r²SCAN+rVV10 predicts that GaZnAgTe3 (I-42d) has a calculated minimum direct energy gap of 0.92 eV.

DFT (r2SCAN) predicts that double perovskite InNaCs2F6 has a formation enthalpy of -3.02 eV per atom.